freestanding ZrO2 membrane with (101) faces and 6 cation layers, derived from the tetragonal P42/nmc polymorph, indexed on a 3.6 × 3.6 × 5.2 Å cell, with 2 H2O taken up on each face, doped with 2 La for Zr and 1 O vacancy per 45 Å² cell, dopants in the outermost cation layer / one-shot HSE06 on r²SCAN+rVV10 orbitals and geometries (remark: the same calculation in r2SCAN+rVV10 missed its lab check; includes a lasting rearrangement of the host) / segregation energy from the film's middle (negative if favorable) -0.683 eV per La